Simulation summary

| compound | symmetry | system | functional | remark | result |
|---|---|---|---|---|---|
| EuP2Ru2 | I4/mmm, #139 | neutral interstitial boron atom (B_i), 25-atom cell, from the pure elements | vdW-DF2 | doubtful: it includes the strain energy of another functional's geometry | formation enthalpy 3.15 eV |
| LaNiGa | P63/mmc | (11-20) surface, 6.4 Å film | HSEsol | doubtful: it includes the strain energy of another functional's geometry | E_surf 1.32 J m-2 |
| GeBrAt | P3m1 | neutral At vacancy, 27-atom cell | r2SCAN+rVV10 | - | avg. 1NN radial relaxation around the defect (+ outward, − inward) -0.207 Å; displacement d_max of the most displaced host atom 0.370 Å |
| Ag8P | I4/mmm, #139 | - | PBEsol | - | B0 119 GPa |
| LuO4Y (010) | Cm, #8 | 5.4 Å film | HSE06 | - | electron affinity χ 1.27 eV |
| RuV15 | Pm-3m, #221 | neutral vacant vanadium site (Va_V) (site 4 of 4), 32-atom cell, Ru-rich | LDA | doubtful: it includes the strain energy of another functional's geometry | formation enthalpy 3.16 eV |
| HfPt2ScSr (100) | I-4m2, #119 | 9.1 Å film | r²SCAN | - | mean NN distance 2.744 Å; height difference between the highest and lowest nuclei in the film 6.915 Å; closest atom–atom distance 2.537 Å |
| BiBr6Rh | C2, #5 | sheet, 1 layer | r2SCAN+rVV10 | - | electron affinity χ 4.78 eV |
| CdZnSeTe | R3m | neutral Zn-on-Te antisite, 28-atom cell | HSE06 | - | avg. 1NN radial relaxation around the defect (+ outward, − inward) -0.217 Å; displacement d_max of the most displaced host atom 0.550 Å |
| SZr2 | P-3m1, #164 | tellurium substituting for sulfur (Te_S), 1 in 9 | r2SCAN+SOC | doubtful: it includes the strain energy of another functional's geometry | ΔE_sub 3.19 eV |
| AlAu (010) | Pnma, #62 | 7.0 Å film | PET-OMAD-S (machine-learned potential) | - | E_surf 1.23 J m-2 |
| SnY4Zn3 (10-10) | R-3m, #166 | 4.4 Å film | PBEsol | - | mean density of states in a window of roughly ±0.2 eV centred on EF 0.919 states/eV per atom |
| KNaPb2Br6 | R3 | neutral Br-on-Pb antisite (site 2 of 2), 30-atom cell | r²SCAN | - | avg. 1NN radial relaxation around the defect (+ outward, − inward) 0.154 Å; displacement d_max of the most displaced host atom 1.077 Å |
| Ba2Mg4Sn3Bi | P-4m2 | neutral Sn vacancy (5-fold site), 30-atom cell | PBEsol | doubtful | mean density of states in a window of roughly ±0.4 eV centred on EF 0.322 states/eV per atom |
| Co2Ge2Ni | P-6m2, #187 | palladium substituting for nickel (Pd_Ni), 1 in 6 | r²SCAN | not the ground state | unit cell dimension a 3.942 Å; unit cell dimension c 4.878 Å; average distance from the dopant site to its 11 nearest neighbors 2.554 Å; per-atom volume change ΔV/V0 2.384 % |
| NiWO4 | P21/c | (010) surface, 9.3 Å film | r²SCAN | - | mean NN distance 1.854 Å; height difference between the highest and lowest nuclei in the film 9.188 Å; closest atom–atom distance 1.772 Å |
| VO | P4/nmm | (001) surface, 4.5 Å film | r²SCAN | - | net magnetic moment μ 1.40 μB per atom |
| CuIn6Sb2 | P-62m, #189 | - | MACE-MPA-0 (machine-learned potential) | - | min. optical phonon freq. at Γ (imag. as negative) 13.77 1/cm |
| Hf3S3Se2Te | Cm, #8 | sheet, 2 layers | HSE06+D3 | doubtful | electron affinity χ 4.79 eV |
| Ag3F2Se (010) | Immm, #71 | 10.3 Å film | TM | doubtful: it includes the strain energy of another functional's geometry | E_surf 0.42 J m-2 |
| HfSr2Te4 | Pbam, #55 | neutral vacant tellurium site (Va_Te) (5-fold site), 28-atom cell | vdW-DF2 | doubtful: the moment doesn't fit the electron count, so bands are partly filled on this k-mesh | computed largest Eg near the Fermi energy 0.758 eV; computed gap between the highest occupied and lowest unoccupied levels 0.000 eV |
| O3V2 (100) | C2/m, #12 | 9.9 Å film | HSE06 | - | mean density of states in a window of roughly ±0.2 eV centred on EF 0.184 states/eV per atom |
| YPdGe2 | Cmcm | (001) surface, 6.4 Å film | r²SCAN | - | electron work function 4.06 eV |
| MoS6WZr | - | neutral vacant sulfur site (Va_S) (next to 2 Mo and 1 W) in a sheet, 27-atom cell, from the pure elements | MACE-MPA-0 (machine-learned potential) | - | formation enthalpy 2.51 eV |